crystal  symmetry  case  functional  remark  result
Ru2Mo3N5  P-6m2  -  optB88-vdW  doubtful: it includes the strain energy of another functional's geometry  heat of formation -0.08 eV/atom
MgLuCuP₂  No. 156  -  PET-MAD-S 1.6 (machine-learned potential)  -  heat of formation -1.03 eV/atom
GeGaSbSe  P3m1  -  DFT (LDA)  doubtful: it relaxed to a cell whose proportions differ from the given one's by over 8%  lowest optical-branch frequency at the BZ center (negative for an imaginary mode) 49.86 cm-1
Y₂RuSi  No. 123  constrained to the Y₂RuAl lattice  DFT-HSE06  -  density of states N(E) averaged over approximately EF ± 0.2 eV 0.368 states/eV per atom; mean Fermi speed 6.609 10⁵ m/s